Within r²SCAN+U, Ba4Mn3ScO12 (R-3m) (remark: may be too low, without LO-TO splitting) is found to have a highest lattice vibrational frequency of 718 1/cm.

Within r²SCAN, CdSSe4Zn4 (Imm2) is found to have a highest lattice vibrational frequency of 326 1/cm, a maximum ω_LO(Γ) of 326 1/cm, a mean vibrational frequency of 158 1/cm, a T_D derived from the average phonon frequency of 304 K, a largest phonon DOS gap of 16 1/cm and an energy of zero-point lattice vibrations of 29.4 meV per atom.

Ca3Ag2Al7 (R-3m) was studied in r²SCAN, where its highest lattice vibrational frequency equals 365 1/cm, its mean vibrational frequency equals 189 1/cm, its T_D derived from the average phonon frequency equals 363 K, its largest phonon DOS gap equals 0 1/cm, its energy of zero-point lattice vibrations equals 35.2 meV per atom and its specific heat c_v at 298 K equals 0.528 kJ/(kg K).

Within r²SCAN, CuCrGeS4 (Imma) (remark: may be too low, without LO-TO splitting) is found to have a highest lattice vibrational frequency of 399 1/cm.

Mn3Cr4CmO12 (Im-3) was studied in r²SCAN+U, where its highest lattice vibrational frequency equals 688 1/cm, its maximum ω_LO(Γ) equals 667 1/cm, its mean vibrational frequency equals 386 1/cm, its T_D derived from the average phonon frequency equals 740 K, its largest phonon DOS gap equals 30 1/cm and its energy of zero-point lattice vibrations equals 71.7 meV per atom.

Within r²SCAN, MgNa2O8P2Sr (C2/c) is found to have a highest lattice vibrational frequency of 1176 1/cm, a mean vibrational frequency of 433 1/cm, a T_D derived from the average phonon frequency of 830 K, a largest phonon DOS gap of 362 1/cm, an energy of zero-point lattice vibrations of 80.4 meV per atom and a specific heat c_v at 298 K of 0.707 kJ/(kg K).

Within r²SCAN+U, CoPO4 (C2221) is found to have a highest lattice vibrational frequency of 1145 1/cm, a maximum ω_LO(Γ) of 1135 1/cm, a mean vibrational frequency of 474 1/cm, a T_D derived from the average phonon frequency of 910 K, a largest phonon DOS gap of 274 1/cm and an energy of zero-point lattice vibrations of 88.2 meV per atom.

Ta2O5 (Pbam) was studied in r²SCAN, where its highest lattice vibrational frequency equals 1029 1/cm, its maximum ω_LO(Γ) equals 1025 1/cm, its mean vibrational frequency equals 376 1/cm, its T_D derived from the average phonon frequency equals 722 K, its largest phonon DOS gap equals 144 1/cm and its energy of zero-point lattice vibrations equals 70.0 meV per atom.